Simulation summary

compound & symmetry & case & theory & result \\
\hline
Ba$_3$Zn$_9$Al$_2$ & Immm, #71 & - & r2SCAN & volume 22.9 A^3/atom \\
CuC$_3$NH$_4$I & P$\bar{1}$, #2 & - & HSE06 & calculated minimum direct energy gap 2.40 eV; calculated band gap with SOC 1.92 eV; calculated direct band gap with SOC 2.29 eV \\
Mg12IrIn6 & R-3 & 193Ir Mössbauer spectrum & r2SCAN & isomer shift at Ir nuclei with respect to a metallic Ir absorber -0.62 mm/s \\
La$_2$MnRhO$_6$ & C2/m, #12 & - & r²SCAN+U & La-site V$_{zz}$ -11.7 ×10²¹ V/m²; asymmetry parameter of the electric field gradient at La 0.95; modulus of the lanthanum nuclear quadrupole coupling e²Qq/h 58.1 MHz; highest La NQR frequency 11.2 MHz; Mn-site V$_{zz}$ -3.72 ×10²¹ V/m²; asymmetry parameter of the electric field gradient at Mn 0.24 \\
CoPd$_6$Cu$_5$ & Immm, #71 & - & r2SCAN & ρ × λ (worst axis) 16.8 ×10⁻¹⁶ Ω m²; transport spin polarization P$_t$ 62 % \\
manganese phosphorus trisulfide & P2$_1$/c, #14 & - & r2SCAN & m*$_{DOS}$ (electrons) 3.0 m₀; N$_C$ (300 K) 1.3e+20 per cm³; CB1–CB2 separation within the CBM spin channel 0.09 eV; hole effective mass m$_p$* 3.3 m₀; m$_{dh}$* 4.0 m₀; effective density of states at the valence band edge at 300 K 2e+20 per cm³ \\
K$_2$AuCl$_4$ & P4/mmm, #123 & - & r²SCAN+rVV10 & modulus of the chlorine nuclear quadrupole coupling e²Qq/h 32.8 MHz; highest Cl NQR frequency 16.4 MHz \\
Ga4SbAs3 & P-43m & - & r²SCAN+rVV10 & Sb 5p-band center vs. VBM (occupied states) -2.83 eV; per-atom electron population of the occupied As(4s) states 1.4; As 4s-band center vs. VBM (occupied states) -11.19 eV; per-atom electron population of the occupied As(4p) states 3.6; As 4p-band center vs. VBM (occupied states) -3.26 eV \\
CrPd9Te2 & P4/mmm & - & r2SCAN & Fermi-level DOS projected onto Cr 3d orbitals (per eV per Cr atom) 1.33; Fermi-level DOS projected onto Pd 4d orbitals (per eV per Pd atom) 0.64; Fermi-level DOS projected onto Te 5s orbitals (per eV per Te atom) 0.057; Fermi-level DOS projected onto Te 5p orbitals (per eV per Te atom) 0.87 \\
Eu$_2$GdOsO$_6$ & R$\bar{3}$, #148 & - & r2SCAN & formation energy -2.72 eV/atom \\
TiFeAs & P4/nmm, #129 & - & r2SCAN & maximum sphere-projected spin moment 2.63 μ_B \\
Mg8IrPt2 & C2/m & - & r2SCAN & formation energy -0.53 eV/atom \\
C$_7$H$_2$BrCl$_2$N & P2$_1$/c, #14 & - & r²SCAN+rVV10 shifted to the HSE06 gap & direct absorption edge (α = 1 μm⁻¹) 4.24 eV; calculated blueshift of the absorption onset from the bandgap 0.00 eV; direct absorption edge (α = 10 μm⁻¹) 4.26 eV; α$_{direct}$ at λ = 589 nm 0.00 per μm; η$_{max}$ of an ideal 0.5 μm thick solar cell (direct transitions only) 0.0 % \\
AgBSe$_2$ & Cc, #9 & - & r2SCAN & second-order elastic constant C$_{46}$ -12.4 GPa \\
NiAu$_3$Sn$_6$ & P2$_1$/c, #14 & 119Sn Mössbauer resonance & r2SCAN & mean isomer shift δ with respect to CaSnO$_3$ or SnO$_2$ 2.37 mm/s \\
C$_{15}$H$_{11}$AgCl$_3$N$_5$O$_3$ & P$\bar{1}$, #2 & - & r²SCAN+rVV10 & second-order elastic constant C$_{44}$ 8.4 GPa; second-order elastic constant C$_{55}$ 13.5 GPa; second-order elastic constant C$_{66}$ 6.6 GPa; second-order elastic constant C$_{14}$ 4.3 GPa; second-order elastic constant C$_{15}$ -5.2 GPa; second-order elastic constant C$_{16}$ -0.8 GPa \\
HfMoCr$_4$ & F$\bar{4}$3m, #216 & - & r2SCAN & first-neighbor distance r(Cr–Cr) 2.43 angstrom; shortest Mo–Cr distance 2.86 angstrom; shortest Hf–Cr distance 2.87 angstrom \\
C6H14N8O4S2 & C2/c & - & r²SCAN+rVV10 & energy separation ΔE to the next valence band 0.00 eV \\
Y$_5$AsTe$_4$ & I4/mmm, #139 & - & r²SCAN+rVV10 & Fermi-level DOS projected onto Y 4d orbitals (per eV per Y atom) 0.66; Fermi-level DOS projected onto As 4s orbitals (per eV per As atom) 0.004; Fermi-level DOS projected onto As 4p orbitals (per eV per As atom) 0.053; Fermi-level DOS projected onto Te 5s orbitals (per eV per Te atom) 0.006; Fermi-level DOS projected onto Te 5p orbitals (per eV per Te atom) 0.084 \\
Sr3Pd2Au & Cmmm & - & r2SCAN & interband imaginary permittivity ε″ at 0.5 eV 8.7; interband imaginary permittivity ε″ at 0.75 eV 17; interband imaginary permittivity ε″ at 1 eV 14; interband imaginary permittivity ε″ at 1.25 eV 19; interband imaginary permittivity ε″ at 1.5 eV 21; interband imaginary permittivity ε″ at 2 eV 14 \\
CsCu$_4$Cl$_7$ & Pmn2$_1$, #31 & - & r²SCAN+U+rVV10 & magnetization 0.082 T; spin polarization at the Fermi level -100 % \\
Rb2SnGe3O9 & P63/m & - & r2SCAN & calculated direct band gap with SOC 3.80 eV \\
KPdCmO$_3$ & C2/m, #12 & - & r2SCAN & m$_h$* (∥ b) 1.1 m₀ \\
Fr$_2$CuCrS$_4$ & Fddd, #70 & - & r²SCAN+rVV10 & modulus of the sulfur nuclear quadrupole coupling e²Qq/h 8.68 MHz; highest S NQR frequency 4.37 MHz \\